Simulation summary

Q: What does rev-vdW-DF2 give for rhombohedral CaSn2N2 (R-3m)?
A: The enthalpy of formation is -0.47 eV/atom.